crystal, symmetry, method, remark, total magnetic moment per atom [μB/atom]
CsNb3O8, Cmcm, HSE06, -, 0.0
Y₅Ga₂Pb₁₃, "P2/m, No. 10", r2SCAN, -, 0.0
Tm₃Au₃Sb₄, "I4̄3d, No. 220", r2SCAN, 4f moments left out, 0.0
Mg₂IrAg, "Fm3̄m, No. 225", r2SCAN, -, 0.0